Computed values

Formula, Space group, System, Theory, Atomic volume [Å³ per atom]
Zr2PS2, C2/m, -, rVV10, 21.3
Hg2Be2SSe3, P3m1, -, PBEsol, 21.6
CdZn2S2Se, Cmc2_1, -, PET-OMAD-S (machine-learned potential), 21.9
MgCdSi2Sb3As, P1, -, Hartree-Fock, 29.8
SrAgIn, Imm2, (001) plane strained biaxially by -1.5%, r2SCAN+rVV10, 26.6
TaTi3Si4, Pmm2, -, PET-OMat-S (machine-learned potential), 15.2
Cu2ZnHfS4, I-42m, -, r2SCAN, 19.7
scheelite SrWO4, I41/a, -, r2SCAN+D3(BJ), 14.5